Calculated properties

Crystal  Space group  Theory  ε(0)
YLiSTe  R-3m, #166  DFT-r2SCAN  13